Computed values

| compound | symmetry | experiment | method | result |
|---|---|---|---|---|
| Cd2MnTe3 | No. 156 | - | r2SCAN+rVV10 | density 5.50 g/cm³; energy above competing phases 15 meV/atom; cohesive energy 2.79 eV/atom |
| Nb2GaC MAX phase | - | density = 7.73 g/cm³ | r²SCAN | density 7.68 g/cm³; energy above competing phases -16 meV/atom; cohesive energy 6.42 eV/atom; states at Fermi level 0.43 per eV per atom |